We ran DFT-r2SCAN on MgHgIn2F10 (P-1) and found that its mean electron effective mass is 0.53 m_e.
We ran DFT-PBEsol on HgBeGe2P4 (#82) (remark: doubtful) and found that its mean electron effective mass is 0.27 m_e.
When HgRb2GeSe4 (#82) is calculated with DFT (LDA), the mean electron effective mass is 0.24 m_e.
When Rb2YbCl4 (I4/mmm) is calculated with AM05, the mean electron effective mass is 0.43 m_e.
When InCa2O3Cl (#129) is calculated with r²SCAN+D3(BJ), the mean electron effective mass is 0.43 m_e.
We ran DFT-PBEsol on ZnMgLi2As2 (#115) and found that its mean electron effective mass is 0.09 m_e.
We ran DFT-PBEsol on Mg4GeSe5 (#87) and found that its mean electron effective mass is 0.34 m_e.
When Pb5S4Se (#160) is calculated with DFT-PBEsol, the mean electron effective mass is 0.60 m_e.
We ran DFT-r2SCAN on beta-cobalt(II) pyroarsenate (remark: doubtful) and found that its mean electron effective mass is 6.42 m_e.
We ran r²SCAN+D3(BJ)-ATM on La2Ba2O2SeS2 (#12) and found that its mean electron effective mass is 0.74 m_e.
When HgCd2Mg2Te5 (#44) is calculated with DFT-r2SCAN, the mean electron effective mass is 0.13 m_e.
When Hg4PbTe5 (#44) is calculated with DFT-PBEsol, the mean electron effective mass is 0.17 m_e.
We ran DFT-r2SCAN on Pb2AlTaO6 (P4/mmm) (remark: doubtful) and found that its mean electron effective mass is 0.44 m_e.
We ran DFT-PBEsol on ZnHgMgS3 (#25) and found that its mean electron effective mass is 0.15 m_e.
When Na2SiSeO6 (R3) is calculated with DFT-r2SCAN, the mean electron effective mass is 0.67 m_e.
We ran DFT-r2SCAN on SnSr2Te3 (#71) and found that its mean electron effective mass is 0.15 m_e.